Calculated properties

We ran r2SCAN on F₃LiPb (Cmcm) and found that its volume is 14.1 Å³ per atom.
We ran r2SCAN+rVV10 on Cs₃(OH)₃·2H₂O (Amm2) and found that its volume is 13.7 Å³ per atom.
When GeHfN₂ (R3m) is calculated with PBE, the volume is 14.4 Å³ per atom.
When TiNi6Al (P4/mmm) is calculated with r2SCAN, the volume is 11.2 Å³ per atom.